Crystal & Symmetry & Case & Functional & Remark & Result \\
\hline
Ba$_{6}$SnNb$_{4}$O$_{18}$ & R$\bar{3}$m, no. 166 & temp. 300 K & r²SCAN & - & median free path (heat carriers) 26 nm; median speed (heat carriers) 2.7 km/s; median lifetime (heat carriers) 9.0 ps \\
Ag3NbSe2S2 & Cmm2 & electrons & HSE06+SOC & - & Seebeck coefficient at 300 K (doping 1e+18 per cm³) -618 μV/K; Seebeck coefficient at 300 K (doping 1e+19 per cm³) -420 μV/K; Seebeck coefficient at 300 K (doping 1e+20 per cm³) -232 μV/K; Seebeck coefficient at 300 K (doping 1e+21 per cm³) -79 μV/K \\
Sr2Sn & Pnma & holes & r2SCAN+SOC & The undoped crystal's own electrons and holes change the coefficient by 10 μV/K or more up to 10¹⁸ per cm³ at 600 K and up to 10¹⁹ at 900 K, and the second set's often at heavier doping and lower temperature too. Those values, of which some even have their sign reversed, hang on the gap, and on giving electrons and holes the same relaxation time. r2SCAN usually makes a gap too narrow. HSE06 gives these bands a gap of 0.57 eV & Seebeck coefficient at 600 K (doping 1e+18 per cm³) 362 μV/K; Seebeck coefficient at 600 K (doping 1e+19 per cm³) 363 μV/K; Seebeck coefficient at 600 K (doping 1e+20 per cm³) 182 μV/K; Seebeck coefficient at 600 K (doping 1e+21 per cm³) 66 μV/K \\
AgZnAlF$_{6}$ & P$\bar{3}$1c, no. 163 & electron transport & HSE06+SOC & - & Seebeck coefficient at 600 K (doping 1e+18 per cm³) -502 μV/K; Seebeck coefficient at 600 K (doping 1e+19 per cm³) -306 μV/K; Seebeck coefficient at 600 K (doping 1e+20 per cm³) -133 μV/K \\
BaLaAuTe$_{2}$Se & Cmcm, no. 63 & hole transport & r2SCAN+SOC & The undoped crystal's own electrons and holes change the coefficient by 10 μV/K or more up to 10¹⁸ per cm³ at 900 K, and the second set's often at heavier doping and lower temperature too. Those values hang on the gap, and on giving electrons and holes the same relaxation time. r2SCAN usually makes a gap too narrow. HSE06 gives these bands a gap of 1.31 eV & Seebeck coefficient at 600 K (doping 1e+18 per cm³) 528 μV/K; Seebeck coefficient at 600 K (doping 1e+19 per cm³) 334 μV/K; Seebeck coefficient at 600 K (doping 1e+20 per cm³) 170 μV/K; Seebeck coefficient at 600 K (doping 1e+21 per cm³) 68 μV/K \\
Sr$_{2}$ZnBiAs & P2$_{1}$/m, no. 11 & - & r2SCAN+rVV10 & without LO-TO splitting & highest zone-center phonon frequency 268 cm⁻¹ \\
In$_{4}$S$_{3}$ & Pnnm, no. 58 & electron transport & HSE06+SOC & - & Seebeck coefficient at 900 K (doping 1e+18 per cm³) -498 μV/K; Seebeck coefficient at 900 K (doping 1e+19 per cm³) -309 μV/K; Seebeck coefficient at 900 K (doping 1e+20 per cm³) -162 μV/K \\
Ba2Zn2P2O & C2/m & - & r²SCAN & - & highest phonon frequency 447 cm-1; highest longitudinal phonon frequency at gamma 447 cm-1; mean phonon frequency 175 cm-1; Debye temperature of the mean phonon frequency 337 K; widest phonon gap 34 cm-1; zero point energy 32.6 meV/atom \\